{"compound": "a-GaZnO (Ga:Zn = 5:1)", "system": "Ga atom (bonded to 5 O; 3.66 Å from the defect) at an O vacancy (charge 0; the missing O was bonded to 3 Ga; nearest metals Ga at 1.5 Å, Ga at 1.6 Å, Ga at 2.1 Å, Ga at 3.6 Å and Ga at 3.7 Å)", "method": "HSE06 on r2SCAN geometries", "remark": "such values missed their lab check; a learned potential made the glass", "NQCC C_Q for Ga-71 [MHz]": 13.4}